First-principles data

Se incorporated on the P sublattice (SeP) (next to 3 Hf and 3 Zr) in ordered Hf0.25Zr0.75Sb0.5P0.5 (P3m1) (1 in 8) was studied in hybrid DFT (HSE06), where its density of states within about 0.4 eV of the Fermi level equals 0.217 states/eV per atom.
a (001)-oriented CoNdGe2 surface (Cmcm) (4.1 Å film) was studied in PBEsol+SOC, where its surface energy equals 1.28 J/m².
Within HSE03+SOC, a (11-20) film of CaNiSi2 (about 8 Å thick (on the ordered crystal's own axes), with La for the outermost Ca) is found to have a density of states within about 0.2 eV of the Fermi level of 0.345 states/eV per atom.
Within DFT (r2SCAN), neutral interstitial H (H_i) in Mo2WTaN4 (P-3m1) (32-atom cell) is found to have a largest shift of a host atom of 0.080 Å.
The (010) surface of Fe3Al2 (Fdd2) (6.1 Å film) was studied in PBEsol+DMFT, where its largest lasting moment of a d shell in the paramagnet equals 1.974 μB and its largest instantaneous moment of a d shell equals 2.405 μB.
In incorporated on the Pb sublattice (InPb) (site 1 of 4) in Pb7Se5Te2 (C2/m) (1 in 21) was studied in DFT-PBEsol, where its lattice constant a equals 7.573 Å, its lattice constant b equals 4.380 Å, its lattice constant c equals 25.06 Å, its mean distance from the doped site to its 6 nearest neighbours equals 2.936 Å and its change in volume per atom equals -0.704 %.
Within hybrid DFT (HSE06), the (100) surface of CaAg2SnS4 (I-42m) (6.1 Å film) is found to have an ionization energy of 6.17 eV.
a (11-20)-oriented PtSrSb surface (P-6m2) (9.0 Å film) was studied in rev-vdW-DF2 (remark: doubtful: it includes the strain energy of another functional's geometry), where its surface energy equals 0.92 J/m².